| formula | symmetry | method | reflectance at a wavelength of 450 nm [%] | reflectance at a wavelength of 550 nm [%] | reflectance at a wavelength of 633 nm [%] | reflectance at a wavelength of 650 nm [%] |
|---|---|---|---|---|---|---|
| NbMoPd4 intermetallic | Pmmm | DFT-r2SCAN | 57 | 56 | 58 | 58 |